DFT results

AuAs2 (space group Pnnm) / r2SCAN meta-GGA / avg. Im ε_inter for λ from 800 to 2500 nm 24